Calculated properties

According to r2SCAN meta-GGA, Y8Pt8O27 (space group C2) has a shear modulus of 96 GPa and a Young's modulus of 248 GPa.

At the r2SCAN meta-GGA level, Zr2TiIr3Bi3 (space group #119) shows a shear modulus of 58 GPa and a Young's modulus of 154 GPa.

At the r2SCAN meta-GGA level, BaGaO3 (space group #63) shows a shear modulus of 57 GPa and a Young's modulus of 145 GPa.

At the r2SCAN meta-GGA level, Mg2Pt3O8 (space group #186) shows a shear modulus of 61 GPa and a Young's modulus of 161 GPa.

At the r²SCAN+rVV10 level, Zn12GaAl3Sb8Te10 (space group P21212) shows a shear modulus of 25 GPa and a Young's modulus of 65 GPa.

According to r2SCAN meta-GGA, YB4 (space group P4/mbm) has a shear modulus of 149 GPa and a Young's modulus of 351 GPa. Experiment gives it a Young's modulus of 350 GPa.

According to r2SCAN meta-GGA, K3Bi3Ti4V2O18 (space group #3) has a shear modulus of 41 GPa and a Young's modulus of 102 GPa.

At the r2SCAN meta-GGA level, Sc3CoGa11 (space group #123) shows a shear modulus of 51 GPa and a Young's modulus of 128 GPa.

At the r2SCAN meta-GGA level, Ca6Sn2NH (space group #225) shows a shear modulus of 41 GPa and a Young's modulus of 95 GPa.

At the r2SCAN meta-GGA level, Ca8Mg2NiPt (space group #115) shows a shear modulus of 13 GPa and a Young's modulus of 33 GPa.

At the DFT-LDA level, YGe3 (space group #63) shows a shear modulus of 61 GPa and a Young's modulus of 148 GPa.

At the r²SCAN+rVV10 level, La2Be3B6O15 (space group #9) shows a shear modulus of 120 GPa and a Young's modulus of 290 GPa.